Cl-containing O vacancy near the interface of Al2O3 on an As-terminated In0.5Ga0.5As(001) surface, 1.0 Å into amorphous Al2O3 from interface 1, the upper As-terminated In0.5Ga0.5As(001) face against Al2O3; HSE06 hybrid DFT (remark: one site in one model; a metastable level; the glass itself may hold the carrier; the defect moves or rebonds away from this site; includes a wider rearrangement of the stack; this method missed its lab check); thermodynamic charge transition level ε(0/-1) referenced to the In0.5Ga0.5As valence band maximum 0.29 eV